Simulation summary

t-Hf0.5Zr0.5O2 (112) slab in vacuum (P42/nmc, 8 cation layers), indices based on a 3.6 × 3.6 × 5.2 Å unit cell, alternating Hf/Zr layers, 1 NH substituted for O per 37 Å² on each side
functional: r2SCAN+rVV10
remark: not checked against measurements; it may have no barrier to the lower form; sensitive to the arrangement of H; only metastable
vacuum-level difference ΔE_vac between the two sides (absolute value): 0.70 eV